* Zn2PbGeP4 (I-4): DFT-HSE06 ΔEf -0.1 eV/atom
* Zr2Zn2Sn (Cmmm): DFT-HSE06 ΔEf -0.4 eV/atom